Simulation summary

| Crystal | Space group | Method | ρ_calc [g/cm³] | Formation energy ΔE_cp relative to the most competing phases [meV/atom] | Cohesive energy per atom [eV/atom] | Fermi-level density of states [per eV per atom] |
|---|---|---|---|---|---|---|
| hexagonal GaIr4Mn3 | #187 | r²SCAN | 14.85 | 126 | 5.49 | 0.45 |